DFT results

GaBr2 (R3c) | r²SCAN+rVV10 | Ga 4s orbital occupancy per atom: 1.5 | VBM-referenced center of mass of the occupied Ga 4s partial DOS: -3.88 eV | Ga 4p orbital occupancy per atom: 1.2 | Br 4p orbital occupancy per atom: 5.3 | VBM-referenced center of mass of the occupied Br 4p partial DOS: -1.95 eV